Simulation summary

According to rev-vdW-DF2, F atom adsorbed on Mo(321) at a F precoverage of 10.8 nm⁻² (1.11 nm² surface supercell) has a nearest surface Mo distance from adsorbate F of 2.08 Å.